Calculated properties

(100) orthorhombic BaCuScSeS2 surface (No. 63), top layer BaCuScSeS2, then BaCuScSeS2 by r²SCAN => outward relaxation of surface Ba atoms relative to the slab center 0.15 Å, outward relaxation of surface Cu atoms relative to the slab center -0.22 Å, outward relaxation of surface Sc atoms relative to the slab center -0.50 Å, outward relaxation of surface Se atoms relative to the slab center 0.36 Å, outward relaxation of surface S atoms relative to the slab center -0.09 Å
monoclinic Ba2B4Se13 (No. 14), H at an interstitial site, in the growth environment that most promotes this defect by r2SCAN with HSE06 band edges (remark: further charges may be stable) => formation energy at the VBM for charge state +1 0.59 eV, formation energy at the VBM for charge state -1 2.24 eV
(10-1) monoclinic dicalcium aluminosilicate surface (No. 4), top layer O, then AlO by r²SCAN => calculated energy gap at the surface 4.23 eV
3C-carborundum (No. 216), Ge interstitial migration, q=+4 by HSE06 => three-dimensional migration energy 4.08 eV